DFT results

compound & symmetry & theory & result \\
\hline
Y2AcIn3Te6 & C2/m & r2SCAN+rVV10 & Y–Te nearest-neighbor distance 3.09 Å; Ac–Te nearest-neighbor distance 3.28 Å; In–Te nearest-neighbor distance 3.31 Å \\
TaRhPd$_{6}$ & I4/mmm & r2SCAN meta-GGA & ħω_p (intraband, unscreened) 3.87 eV; lowest unscreened intraband plasma energy over electric-field directions 3.35 eV; position of the lowest plasmon resonance 8.87 eV; −ε′/ε″ (633 nm) 0.22; solar absorptance at zero transmittance 34 %; fraction of daylight transmitted by a 10-nm-thick film 13 % \\
Pt$_{8}$Ge$_{2}$B & C2/m & r2SCAN meta-GGA & density of states at the Fermi level with spin-orbit coupling 0.37 per eV per atom \\
Ba$_{4}$Bi$_{3}$ScO$_{12}$ & Im$\bar{3}$m & r2SCAN meta-GGA & density of states at the Fermi level with spin-orbit coupling 0.20 per eV per atom \\